Calculated properties

According to r2SCAN on HSE06 geometries, an oxygen divacancy (V(O)–V(O)) in o-HfO2 [Pca21, orthorhombic] (charge +1, spin 1/2, on the O site with 3 Hf at a mean 2.10 Å and the O site with 4 Hf at a mean 2.18 Å, about C1 symmetry, nucleus: O with 3 Hf at 2.05 to 2.13 Å, 3.22 Å from the atom with the most spin) (remark: the electron may be partly the host's own) has a CQ(¹⁷O) of 1.13 MHz and a Voronoi spin population of the atom of 0.044 electrons.